Calculated properties

CuCl2(001), reaction Cu(acnac)* + Cl* → Cu vacancy + CuCl(acnac)(g) (acnac = 4-iminopent-2-en-2-olate) at a top Cu atom (originally bonded to 4 Cl), 1.67 nm² cell
functional: RPBE//r2SCAN+rVV10
remark: not checked against measurements; a lower magnetic state may exist; its electronic state is in doubt
desorption energy of the etch product: 0.04 eV

rutile (titanium dioxide), substitutional nickel on the titanium site, charge -2, spin 1, about D2h symmetry, nucleus: Ti with 6 O at 1.87 to 2.01 Å, 2.9 Å from the atom with the most spin, mean of 2 alike
functional: HSE
net spin on the atom (in its Voronoi cell): 0.000 electrons
net d spin on the atom (in its PAW sphere): -0.001 electrons

HZO (HfZrO4) [Pc, No. 7], fluorine-lanthanum pair (F_O–La_Zr), polar orthorhombic phase, Hf and Zr in alternate (001) planes, charge -1, spin 1/2, on the O site with 1 Hf and 2 Zr at a mean 2.11 Å, about C1 symmetry, nucleus: Hf with 7 O at 2.06 to 2.23 Å, 3.38 Å from the atom with the most spin
functional: r2SCAN on HSE06 geometries
remark: hardly checked against measurements for such a metal; this charge is never the stable one; the isotropic part lacks core polarization
isotropic ¹⁷⁷Hf hyperfine coupling a: 21.6 MHz
axial ¹⁷⁷Hf hyperfine coupling b (A∥ = a + 2b): -0.82 MHz

Mo substituting for Ru at the Σ3 (111)[1-10] symmetric tilt grain boundary in CsCl-type RuAl, 1.62 solute atoms per nm²
functional: r²SCAN
remark: not checked against measurements
segregation energy from the same sort of site in bulk RuAl (negative if bound) (most stable site): -0.77 eV

MgZnO2 in space group Pmc2₁ with 1.56% H substitution on the O sublattice, 6.6×10²⁰ cm⁻³, ordered alloy, periodic array of neutral dopants, site beside 2 Mg and 2 Zn, at the undoped r2SCAN lattice, site symmetry m, no spin-orbit coupling
functional: TASK on r2SCAN geometries
remark: not checked against measurements; another form is close in energy, and other methods may prefer it
shift on doping of the lowest level into which the valence band edge splits: -0.056 eV
spectral weight of the lowest level into which the valence band edge splits: 29 %
shift on doping of the second-lowest level into which the valence band edge splits: 0.015 eV
spectral weight of the second-lowest level into which the valence band edge splits: 61 %

(Na, Y)-codoped ZnO in the rocksalt structure (4.17% and 4.17% of cation sites, respectively), stress-free, one quasi-random Zn44Na2Y2O48 cell
functional: r2SCAN+rVV10
effective coordination number of O: 5.9
mean bond length of O: 2.139 Å

F/NH-terminated β-Si3N4(0001) (6.0 F/nm², 6.0 NH/nm²), etch step (*N)SiF3 + HF(g) + NH3(g) → *NH + NH3(g) + SiF4(g) (HF breaking the last Si-N back bond, with NH3 as the proton's relay; once the site has reacted with 2 HF), 1.50 nm² cell
functional: r2SCAN+rVV10
remark: one edge is a state of the slab's back
highest occupied level of the slab (before the step, relative to vacuum): -6.38 eV
lowest unoccupied level of the slab (before the step, relative to vacuum): -1.76 eV
highest occupied level of the slab (after the step, with any gaseous product gone, relative to vacuum): -6.08 eV
lowest unoccupied level of the slab (after the step, with any gaseous product gone, relative to vacuum): -1.47 eV

zinc-blende SiGe, boron-vacancy pair (B_Si–V_Si), an ordered alloy, charge 0, Cs symmetry, local vibrational mode: the 3rd highest of 3, mainly a stretch of Ge-B
functional: r²SCAN
remark: the cell may be too small; may depend on the cell's size and k-points
harmonic wavenumber: 486 cm-1
harmonic wavenumber (¹⁰B in place of ¹¹B at the defect's B): 507 cm-1

HfF4(-111), reaction Hf(OCH3)* + F* + Si(CH3)3(OCH3)(g) → Hf(OCH3)2* + SiF(CH3)3(g) at a top Hf atom (originally bonded to 6 F), 1.78 nm² cell
functional: HSE06-D3(BJ)//r2SCAN+rVV10
remark: not checked against measurements; a state may be metastable
reaction energy of the ligand's uptake: -0.27 eV

Si(100)-(2×1) with a monolayer of hydrogen (one H on every dimerized Si), reaction Si-H* + Al(OiPr)3 → Si-Al(OiPr)2* + iPrOH (ligand exchange on a hydrogen-ended surface), 1.18 nm² cell
functional: r2SCAN+rVV10
change in the cell's outward dipole (after the step, with any gaseous product gone, from the surface before the step): 0.14 e Å

surface-hydroxylated m-ZrO2(-111) (4.5 OH_br/nm²), C atom (bonded to 2 O and C) of intact adsorbed tBuCOOH, coverage 0.75 per nm²
functional: r2SCAN ΔSCF on r2SCAN+rVV10 geometries
remark: not checked against measurements; at best metastable, as a reacted form is lower
initial-state part of the C 1s shift (relative to C bonded to 2 O and C in gaseous tBuCOOH): 0.75 eV

wurtzite AlN [P63mc], Ge on Al's site next to a vacancy of N, charge +1, spin 1/2, about Cs symmetry, nucleus: Al with 3 N at 1.86 to 1.89 Å, 3.11 Å from the atom with the most spin, mean of 2 alike
functional: r2SCAN on HSE06 geometries
remark: the isotropic part lacks core polarization
isotropic ²⁷Al hyperfine coupling a: 119 MHz
axial ²⁷Al hyperfine coupling b (A∥ = a + 2b): 10.3 MHz